Simulation summary

formula & space group & theory & result \\
\hline
rhombohedral Na2BrI & R-3m & hybrid DFT (HSE06) & volume 30.2 Å³/atom \\
triclinic C4H5N3Te & P-1 & rVV10 & shear modulus (Hill average) 5.81 GPa; Young's modulus (Hill average) 15.49 GPa; Poisson's ratio (Hill average) 0.333 \\